aqueous [Y(HO2)3(H2O)3], roughly capped square antiprismatic, singlet, ligand bound by 3 O and 3 OH, protonated at coordinated O ×3; ligand, in any protonation state: peroxide | ωB97M-V/SMD//B3LYP-D4 with no outer waters | IAO charge on Y: 1.32 e | IAO fragment charge averaged over the HO2 ligands: -0.60 e | IAO charge per coordinated H2O (avg.): 0.16 e | net atomic charge of the most positive H from IAO population analysis: 0.432 e